Simulation summary

- the transition state in the aqueous oxidation of the Ge-H bond of GeH3-H by H2O2 with F⁻, 3 further explicit waters, etchant at 1 mol/L, its parts already together, one-step oxidation; at this point: Ge-O forms, H-O forms, Ge-H breaks, O-O breaks and H transfer: ωB97M-V/SMD//B3LYP-D4 (remark: probably too high, as this functional overestimates saddles with a long O-O bond) Wiberg bond order between the central Ge and the leaving H 0.75, partial charge on the central Ge from IAO population analysis 0.43 e, leaving-hydrogen IAO charge -0.01 e, Ge-O Wiberg bond order (forming bond) 0.14